{"compound": "reaction N2H4* → 2 NH2* on Ru(0001) precovered with 1.9 (EtCp) per nm²", "system": "slab cell with a surface area of 1.59 nm²", "method": "rev-vdW-DF2", "remark": "this method missed its lab check on clean surfaces' barriers; the clean surface's cell may differ in width", "ΔΔE_TS (covered − clean, each vs. gas phase) [eV]": 0.58}
{"compound": "amorphous In-Zn-O with In:Zn = 1:1", "system": "O atom (bonded to 3 In and 1 Zn at 2.05 to 2.42 Å), no defects, quench #3", "method": "HSE06 on r²SCAN geometries", "remark": "such values missed their lab check; a learned potential made the glass", "C_Q(¹⁷O) [MHz]": 4.18}
{"compound": "amorphous In-Ga-Zn oxide (In:Ga:Zn = 1:1:2)", "system": "Ga atom (bonded to 4 O; 3.07 Å from the defect) at interstitial H (charge -1; as a hydroxyl; nearest metals Zn at 2.3 Å, In at 2.5 Å, In at 2.8 Å, Zn at 2.8 Å and Ga at 3.1 Å)", "method": "LAK on r²SCAN geometries", "remark": "such values missed their lab check; a learned potential made the glass; it may ionize in a larger cell; metals trap two of the electrons, and in HSE06 such forms are almost never as stable as charge +1; includes a lasting rearrangement of the glass; the sign means little, as η is near 1", "⁷¹Ga C_Q [MHz]": 9.4}
{"compound": "A-type lanthanum(III) oxide", "system": "Li interstitial (Liᵢ), using elemental reference phases for the atomic chemical potentials", "method": "hybrid DFT (HSE06)", "remark": "a lower state may be missing; not checked against measurements", "midgap formation energy [eV]": 0.01, "equilibrium charge state for a mid-gap Fermi level [e]": 1, "charge-state +1 formation energy (E_F at the VB maximum) [eV]": -2.63, "charge-state 0 formation energy (E_F at the VB maximum) [eV]": 2.18}
{"compound": "F on O's site in amorphous Ga-Zn oxide (Ga:Zn = 1:5)", "system": "at an O site originally bonded to Ga at 1.80 Å, Zn at 1.89 Å, Zn at 1.98 Å", "method": "hybrid DFT (HSE06)", "remark": "a learned potential made the glass; not checked against measurements; one site in one model", "reaction energy for filling the oxygen vacancy with ½F₂ (charge state 0 → +1, Fermi level at the CBM, negative if favorable) [eV]": -4.13, "reaction energy for filling the oxygen vacancy with ½F₂ (charge state +2 → +1, Fermi level at the CBM, negative if favorable) [eV]": -5.07}
{"compound": "amorphous InGaZnO4 of low density (5.24 g/cm³)", "system": "In atom (bonded to 5 O; 2.66 Å from the defect) at interstitial H (charge +1; as a hydroxyl; nearest metals Zn at 2.4 Å, In at 2.5 Å, In at 2.7 Å, In at 2.7 Å and Zn at 3.6 Å)", "method": "DFT (r2SCAN)", "remark": "not checked against measurements; a learned potential made the glass; without the cell's charged background, about 0.2 eV higher per unit of positive charge; with the core hole its sign may differ", "initial-state ΔBE(In 1s) vs. the In mean in the defect-free film [eV]": -0.08, "change in the atom's initial-state In 1s binding energy on introducing the defect [eV]": 0.13}
{"compound": "Si_2O≡Si dangling bond near the interface in Si(001)/SiO₂/HfO₂", "system": "0.5 Å into the Si from interface 4, the lower (001) face of Si against SiO2, total charge 0, reaction: Si• + H2O → Si-OH + H", "method": "r²SCAN + transition-state theory with a kT/h prefactor", "remark": "one path at one site in one model; the released atom ends up bonded, not free; not checked against measurements", "base-10 logarithm of the zero-point-corrected forward rate in s⁻¹ at 125 °C": -2.2, "base-10 logarithm of the zero-point-corrected forward rate in s⁻¹ at 400 °C": 4.2, "zero-point-corrected log10 of the reverse reaction rate in s⁻¹ at 125 °C": -5.6, "zero-point-corrected log10 of the reverse reaction rate in s⁻¹ at 400 °C": 2.2}
{"compound": "gaseous MoCl2Br3", "system": "name: tribromodichloromolybdenum", "method": "PBE0-D3(BJ)//ωB97X-D3(BJ)", "remark": "not checked against measurements", "ionisation energy (vertical) [eV]": 8.97, "EA_vert [eV]": 3.52, "adiabatic electron affinity [eV]": 4.15, "anion vertical electron detachment energy (VEDE) [eV]": 4.19}
{"compound": "In₂O₃ in the amorphous state", "system": "O atom (bonded to 3 In; 2.69 Å from the defect) at an O vacancy holding one H (charge +1; as H on metal; the missing O was bonded to 4 In; nearest metals In at 2.0 Å, In at 2.5 Å, In at 2.6 Å, In at 3.0 Å and In at 3.7 Å)", "method": "DFT (r2SCAN)", "remark": "not checked against measurements; a learned potential made the glass; without the cell's charged background, about 0.2 eV higher per unit of positive charge; with the core hole its sign may differ", "initial-state ΔBE(O 1s) vs. the O mean in the defect-free film [eV]": 0.13, "change in the atom's initial-state O 1s binding energy on introducing the defect [eV]": 0.18}
{"compound": "clean tungsten (110) surface", "system": "(cyclopentadienyl)tris(dimethylamido)hafnium adsorbed on a full inhibitor layer of methanethiol (bound by MeSH → CH3S* + ½ H2; 8.1 per nm²), less one molecule per cell,, in-plane cell area 1.48 nm²", "method": "r²SCAN+rVV10", "remark": "not checked against measurements; the reference layer relaxed to a lower form", "non-dissociative adsorption energy (negative if bound) [eV]": -0.73}
{"compound": "perovskite BaTiO3", "system": "(110) film at +2% biaxial strain, space group Cm, pseudocubic axes a ≤ b, single domain at 0 K and fixed strain", "method": "r²SCAN+rVV10 with PBEsol's Born charges and ε∞", "remark": "this method missed its lab check; the cell is polar, so this may be a frozen ferroelectric's response", "average static dielectric constant": 34.7, "static relative permittivity along the film normal": 41.4, "ε_a(0)": 37.3, "static dielectric constant along b": 37.5, "static permittivity parallel to the c axis": 29.2}
{"compound": "Al (aluminum)", "space_group": "Fm-3m", "system": "Mo_Al-H_i pair, 1.77 Å pair in a 108-site cell, 3 host atoms common to both first shells, H–Al coordination number 3", "method": "PBEsol on rescaled r²SCAN geometries", "remark": "not checked against measurements; takes r2SCAN's k-mesh correction, which is too large for this functional", "E_bind (> 0 attractive, < 0 repulsive) [eV]": 0.074}
{"compound": "TiSi₂ (titanium disilicide)", "space_group": "Fddd", "system": "H bound to the Si vacancy, 1 Si and 2 Ti around the hydrogen atom", "method": "DFT (r2SCAN)", "net Bader charge of hydrogen [e]": -0.55, "volume of the H atom's Bader basin [Å3]": 6.1}
{"compound": "NH₂⁺ + Ge + 2e⁻ fragmentation channel of gas-phase Ge(NH₂) under electron ionization", "method": "r²SCAN-D4//ωB97X-D3(BJ)", "remark": "not checked against measurements; an atom's spin-orbit lowering may be too small", "minimum energy thermochemically required for the reaction at 0 K [eV]": 14.69}
{"compound": "OOH on Ir(111)", "method": "rev-vdW-DF2", "remark": "some starts fell apart, so it may be short-lived", "d_min(O–Ir), adsorbate O to surface Ir [Å]": 1.94, "O–O bond length in the adsorbate [Å]": 1.47, "d(O–H) in the adsorbate [Å]": 0.98}
{"compound": "the gas-phase dissociative electron attachment e⁻ + MgEtCl → MgCl + C2H5⁻", "method": "B2GP-PLYP-D3(BJ)//ωB97X-D3(BJ)", "remark": "not checked against measurements", "minimum energy thermochemically required for the reaction at 0 K [eV]": 2.67}
{"compound": "amorphous Al2O3 with 7.2 OH per nm²", "system": "reaction acetone → acetone* (bound by its C and its O), 1.11 nm² cell, gas at 10 Pa", "method": "transition-state theory on r²SCAN+rVV10", "remark": "this method missed its lab check on sticking probabilities; a lower path may exist; includes a surface proton's move; one patch of a glass that a learned potential made; the slab has a lower form", "Arrhenius activation energy E_a with the adsorbed state as initial state, T = 250 °C [eV]": 1.08, "log10 of the forward prefactor in s⁻¹ at 250 °C, with the adsorbed state as the initial state": 12.0, "log10 k_fwd (k_fwd in s⁻¹, adsorbed reactant) at 250 °C": 1.6, "base-10 logarithm of the per-site forward rate in s⁻¹ at 250 °C, assuming no reverse reaction": -1.7}
{"compound": "orthorhombic-phase (100) Hf₀.₅Zr₀.₅O₂ on top of a-SiO₂", "system": "O atom (bonded to 1 Si at 1.67 Å, 1 Hf at 2.14 Å and 1 Zr at 2.19 Å; 2.1 Å from the defect's centre; 0.5 Å into the orthorhombic Hf0.5Zr0.5O2 from the interface) at an O vacancy (charge +2; 0.3 Å into the orthorhombic Hf0.5Zr0.5O2 from the interface) in a stack", "method": "PBEsol ΔSCF on HSE06 geometries", "remark": "atoms' shifts narrowly missed their lab check; one small model of the interface; the alloy is an ordered stand-in; includes a wider rearrangement of the stack; atoms move off their sites; the defect has rebonded away from its first site", "E_B(O 1s, with defect) − E_B(O 1s, same atom without defect) [eV]": 1.66, "O 1s chemical shift due to initial-state effects, relative to the same atom in the defect-free system [eV]": 1.03, "screening part of the defect-induced O 1s core-level shift (same atom, with vs. without the defect) [eV]": 0.63}
{"compound": "amorphous In-Ga oxide (In:Ga = 1:5)", "system": "Ga atom (bonded to 4 O; 1.62 Å from the defect) at an O vacancy holding one H (charge -1; as H on metal; the missing O was bonded to 3 Ga; nearest metals Ga at 1.6 Å, In at 1.8 Å, Ga at 2.1 Å, Ga at 3.1 Å and Ga at 3.4 Å)", "method": "DFT (r2SCAN)", "remark": "not checked against measurements; a learned potential made the glass; metals trap two of the electrons, and in HSE06 such forms are almost never as stable as charge +1; without the cell's charged background, about 0.2 eV higher per unit of positive charge; with the core hole its sign may differ", "initial-state ΔBE(Ga 1s) vs. the Ga mean in the defect-free film [eV]": -0.08, "change in the atom's initial-state Ga 1s binding energy on introducing the defect [eV]": 0.02}
{"compound": "silver–thallium neutral-atom pair in isolation", "system": "lowest-energy electronic state found", "method": "scalar-relativistic r²SCAN", "HOMO energy at 0.9 Å [eV]": -6.30, "HOMO energy at 1 Å [eV]": -6.38, "HOMO energy at 1.1 Å [eV]": -5.50, "HOMO energy at 1.2 Å [eV]": -5.57, "HOMO energy at 1.3 Å [eV]": -4.76, "HOMO energy at 1.4 Å [eV]": -4.35}
{"compound": "diamond-cubic germanium", "space_group": "Fd-3m", "system": "substitutional Ir atom (Ir_{Ge})", "method": "r²SCAN with HSE06 band edges", "remark": "an unsure finite-size correction; spin-orbit coupling matters here, and is left out; less sure for a partly filled d or f shell; this method missed its lab check", "transition level ε(+/0) measured from the VBM [eV]": 0.12, "transition level ε(+/0) measured down from the CBM [eV]": 0.64, "transition level ε(0/-) measured from the VBM [eV]": 0.44, "transition level ε(0/-) measured down from the CBM [eV]": 0.32}
{"compound": "In-Ga-Zn oxide (amorphous, 4:2:3 metal atomic ratio)", "system": "O atom (bonded to 3 In and 1 Ga; 3.08 Å from the defect) at an O vacancy holding one H (charge -1; as H on metal; the missing O was bonded to 2 In and 2 Zn; nearest metals In at 2.1 Å, Zn at 2.2 Å, Zn at 2.3 Å, In at 2.4 Å and In at 2.8 Å)", "method": "LAK on r²SCAN geometries", "remark": "such values missed their lab check; a learned potential made the glass; it may ionize in a larger cell; metals trap two of the electrons, and in HSE06 such forms are almost never as stable as charge +1; the sign means little, as η is near 1", "C_Q(¹⁷O) [MHz]": -2.71}
{"compound": "bare wurtzite ZnO(10-10)", "system": "Cl atom (in ClMoO2; bonded to Mo, and to Zn of the surface) of the adsorbed product of the step MoO2Cl2 → MoO2Cl* + Cl*, coverage 0.75 per nm²", "method": "HSE06 ΔSCF on r²SCAN+rVV10 geometries", "remark": "not checked against measurements; the product may have lower forms", "Cl 2p3/2 binding energy shift relative to Cl bonded to Mo in gas-phase MoO₂Cl₂ [eV]": -2.18}
{"compound": "gas-phase dissociative electron attachment e⁻ + MoMeCl4 → MoCl4⁻ + CH3", "method": "CCSD(T)//ωB97X-D3(BJ)", "remark": "not checked against measurements; some of this molecule's thresholds have a large triples correction", "minimum energy thermochemically required for the reaction at 0 K [eV]": -1.78}